Calculated properties

crystal  symmetry  system  theory  result
Pd2Cu2InSn  I4mm  +1.6% biaxial strain in the (110) plane, other dimensions held  vdW-DF-cx  density of states N(E) averaged over approximately E_F ± 0.2 eV 0.402 states/eV per atom
NiPtV6  Pm-3  -  HSE06 hybrid DFT  V/N 12.9 Å^3/atom
plattnerite (lead dioxide)  -  (110) in-plane biaxial strain of +1%  SG4  E(ε) − E(0) 2.755 meV per atom; ⟨σ_∥⟩ (tension positive) 3.379 GPa
ordered BaS0.5Te0.5  R3m  -  WC  computed E_g (direct) 1.880 eV